Computed values

V2MnGaO6 (R3)
functional: GGA-PBEsol
remark: doubtful: the cell and its end members may not have kept one structure
energy of mixing from VMnO3 and VGaO3 in the R32 structure: -5.863 meV/atom